Calculated properties

[TASK] V_O + N near the interface of amorphous Al2O3 on beta-Ga2O3(-201), 0.7 Å into the amorphous Al2O3 from interface 2 (remark: one site in one model; one charge is only metastable; the glass itself may hold the carrier; the same calculation in HSE06 missed its lab check): ε(+1/0) − E_VBM(β-Ga2O3) = 0.53 eV